Simulation summary

Compound; Symmetry; Case; Functional; Remark; A_iso(¹⁷⁷Hf) [MHz]; Dipolar ¹⁷⁷Hf hyperfine coupling constant T (A∥ = a_iso + 2T) [MHz]
monoclinic HfO2; P21/c; Al on Hf's site next to Y on Hf's site, charge -1, spin 1/2, about C1 symmetry, nucleus: Hf with 7 O at 2.03 to 2.28 Å, 3.71 Å from the atom with the most spin; PBEsol on HSE06 geometries; "this charge is never the stable one; the isotropic part lacks core polarization"; -5.40; 1.04
ordered Hf0.5Zr0.5O2; Pc; pair made of a lanthanum-on-zirconium substitution and a lanthanum-on-zirconium substitution, polar orthorhombic phase, Hf and Zr in alternate (001) planes, charge -1, spin 1/2, about C1 symmetry, nucleus: Hf with 7 O at 2.00 to 2.36 Å, 2.08 Å from the atom with the most spin; r2SCAN on HSE06 geometries; "this charge is never the stable one; the isotropic part lacks core polarization"; -19.8; -0.82